DFT results

Cs6TeSO8F2 (F-43m, #216), (111)-plane biaxial strain: -3% by DFT-PBEsol => energy relative to the unstrained cell 7.598 meV/atom, mean in-plane stress, positive in tension -1.494 GPa
Hg6S4SeTe (P3m1, #156), uniaxial strain ε = -1% along [11-20] by DFT-r2SCAN => energy relative to the unstrained cell 0.261 meV/atom, uniaxial stress, positive in tension -0.337 GPa
RbKH2S2O6 (P1), -3% uniaxial strain along [001] by DFT-PBEsol => energy relative to the unstrained cell 1.378 meV/atom, uniaxial stress, positive in tension -0.863 GPa
AlGa5As4Sb2 (P3m1, #156), (0001)-plane biaxial strain: +1.2% by PET-OMat-S (machine-learned potential) => energy relative to the unstrained cell 2.912 meV/atom, mean in-plane stress, positive in tension 1.464 GPa
hcp Co, uniaxial strain ε = -0.8% along [1-100] by MEAM (force field) => energy relative to the unstrained cell 0.547 meV/atom, uniaxial stress, positive in tension -1.992 GPa
K2SrCd2Te4 (C2/m), -0.8% biaxial strain in the (010) plane by DFT-PBEsol => energy relative to the unstrained cell 0.683 meV/atom, mean in-plane stress, positive in tension -0.314 GPa
SnPdAg2 (P2_1/m, #11), +1.5% shear, axes [010] and [100] by PET-OMAD-S (machine-learned potential) => energy relative to the unstrained cell 0.141 meV/atom, shear stress 0.159 GPa
Ti2FeSi2 (Immm, #71), +4.5% shear, axes [001] and [010] by PET-OMat-S (machine-learned potential) => energy relative to the unstrained cell 10.51 meV/atom, shear stress 5.355 GPa
WMoBa6O12 (R-3, #148), (10-10)-plane biaxial strain: -1% by DFT-PBEsol => energy relative to the unstrained cell 1.521 meV/atom, mean in-plane stress, positive in tension -1.193 GPa
AuNiCr2 (P4/mmm, #123), uniaxial strain ε = -1.2% along [110] by PET-OMat-S (machine-learned potential) => energy relative to the unstrained cell 2.041 meV/atom, uniaxial stress, positive in tension -4.391 GPa
rock-salt ZnO (Fm-3m, #225), uniaxial strain ε = -0.75% along [001] by DFT-PBEsol => energy relative to the unstrained cell 0.332 meV/atom, uniaxial stress, positive in tension -1.129 GPa
ordered Al0.5Ga0.5N (P3m1, #156), uniaxial strain ε = -1.2% along [11-20] by MACE-MPA-0+D3(BJ) (machine-learned potential) => energy relative to the unstrained cell 1.376 meV/atom, uniaxial stress, positive in tension -3.405 GPa
AlAu5 (P4/mmm, #123), (001)-plane biaxial strain: -0.8% by DFT-PBEsol (remark: doubtful) => energy relative to the unstrained cell 0.952 meV/atom
Ni5Co (P4/mmm, #123), (001)-plane biaxial strain: +1% by MEAM (force field) => energy relative to the unstrained cell 1.657 meV/atom, mean in-plane stress, positive in tension 2.402 GPa
ordered GaTe0.5S0.5 (R3m, #160), uniaxial strain ε = -1% along [1-100] by PBEsol+D3(BJ) => energy relative to the unstrained cell 0.656 meV/atom, uniaxial stress, positive in tension -0.792 GPa
corundum-type In2O3, +4.5% shear, axes [1-100] and [11-20] by PET-MAD-S 1.6 (machine-learned potential) => energy relative to the unstrained cell 5.628 meV/atom, shear stress 3.163 GPa